| crystal | symmetry | case | theory | longest distance from Zr to its first shell of neighbours [Å] | mean transverse strain [%] |
|---|---|---|---|---|---|
| Hf3ZrO8 | Amm2 | +2% uniaxial strain along [001] | GGA-PBEsol | 2.067 | -0.208 |